{"formula": "amorphous Al78La12Sr10 oxide", "xc": "r²SCAN+rVV10", "remark": "a learned potential made the glass", "harmonic heat capacity at 500 K [J/g·K]": 0.744, "harmonic heat capacity at 600 K [J/g·K]": 0.779}
{"formula": "melt-quenched amorphous 49ZnO-22GeO2-17HfO2-12SnO2 (mol%)", "xc": "r²SCAN+rVV10", "remark": "a learned potential made the glass", "harmonic heat capacity at 100 K [J/g·K]": 0.183, "harmonic heat capacity at 150 K [J/g·K]": 0.265, "harmonic heat capacity at 200 K [J/g·K]": 0.327, "harmonic heat capacity at 250 K [J/g·K]": 0.374, "harmonic heat capacity at room temperature [J/g·K]": 0.409, "harmonic heat capacity at 400 K [J/g·K]": 0.453}
{"formula": "amorphous Si50Al37Mg13 oxide", "xc": "r²SCAN+rVV10", "remark": "a learned potential made the glass", "harmonic heat capacity at 100 K [J/g·K]": 0.263, "harmonic heat capacity at 150 K [J/g·K]": 0.427, "harmonic heat capacity at 200 K [J/g·K]": 0.565, "harmonic heat capacity at 250 K [J/g·K]": 0.679, "harmonic heat capacity at room temperature [J/g·K]": 0.772, "harmonic heat capacity at 400 K [J/g·K]": 0.909}
{"formula": "amorphous Zr50Nb30La20 oxide", "xc": "r²SCAN+rVV10", "remark": "a learned potential made the glass", "harmonic heat capacity at 100 K [J/g·K]": 0.181, "harmonic heat capacity at 150 K [J/g·K]": 0.274, "harmonic heat capacity at 200 K [J/g·K]": 0.345, "harmonic heat capacity at 250 K [J/g·K]": 0.397, "harmonic heat capacity at room temperature [J/g·K]": 0.434, "harmonic heat capacity at 400 K [J/g·K]": 0.482}
{"formula": "amorphous Ga30As21Se49", "xc": "r²SCAN+rVV10", "remark": "a learned potential made the glass", "harmonic heat capacity at 500 K [J/g·K]": 0.324, "harmonic heat capacity at 600 K [J/g·K]": 0.326}
{"formula": "melt-quenched amorphous 55.6TiO2-23.5Ta2O5-21BaO (mol%)", "xc": "r²SCAN+rVV10", "remark": "a learned potential made the glass", "harmonic heat capacity at 100 K [J/g·K]": 0.165, "harmonic heat capacity at 150 K [J/g·K]": 0.243, "harmonic heat capacity at 200 K [J/g·K]": 0.304, "harmonic heat capacity at 250 K [J/g·K]": 0.350, "harmonic heat capacity at room temperature [J/g·K]": 0.385, "harmonic heat capacity at 400 K [J/g·K]": 0.430}
{"formula": "melt-quenched amorphous As31Ge12Sb9Se48", "xc": "r²SCAN+rVV10", "remark": "a learned potential made the glass", "harmonic heat capacity at 500 K [J/g·K]": 0.303, "harmonic heat capacity at 600 K [J/g·K]": 0.305}
{"formula": "a-Mn75B25", "xc": "r²SCAN", "remark": "a learned potential made the glass", "harmonic heat capacity at 100 K [J/g·K]": 0.247, "harmonic heat capacity at 150 K [J/g·K]": 0.353, "harmonic heat capacity at 200 K [J/g·K]": 0.417, "harmonic heat capacity at 250 K [J/g·K]": 0.458, "harmonic heat capacity at room temperature [J/g·K]": 0.485, "harmonic heat capacity at 400 K [J/g·K]": 0.517}
{"formula": "melt-quenched amorphous 60SiO2-40CaO (mol%)", "xc": "r²SCAN+rVV10", "remark": "a learned potential made the glass", "harmonic heat capacity at 100 K [J/g·K]": 0.289, "harmonic heat capacity at 150 K [J/g·K]": 0.443, "harmonic heat capacity at 200 K [J/g·K]": 0.562, "harmonic heat capacity at 250 K [J/g·K]": 0.657, "harmonic heat capacity at room temperature [J/g·K]": 0.733, "harmonic heat capacity at 400 K [J/g·K]": 0.843}
{"formula": "melt-quenched amorphous Sb43Ge24Se26Te7", "xc": "r²SCAN+rVV10", "remark": "a learned potential made the glass", "harmonic heat capacity at 500 K [J/g·K]": 0.248, "harmonic heat capacity at 600 K [J/g·K]": 0.249}
{"formula": "melt-quenched amorphous 29.8In2O3-22.9Ga2O3-29ZnO-18.3SnO2 (mol%)", "xc": "r²SCAN+rVV10", "remark": "a learned potential made the glass", "harmonic heat capacity at 500 K [J/g·K]": 0.479, "harmonic heat capacity at 600 K [J/g·K]": 0.493}
{"formula": "melt-quenched amorphous Ge28As10Si10Se52", "xc": "r²SCAN+rVV10", "remark": "a learned potential made the glass", "harmonic heat capacity at 100 K [J/g·K]": 0.225, "harmonic heat capacity at 150 K [J/g·K]": 0.274, "harmonic heat capacity at 200 K [J/g·K]": 0.300, "harmonic heat capacity at 250 K [J/g·K]": 0.315, "harmonic heat capacity at room temperature [J/g·K]": 0.324, "harmonic heat capacity at 400 K [J/g·K]": 0.334}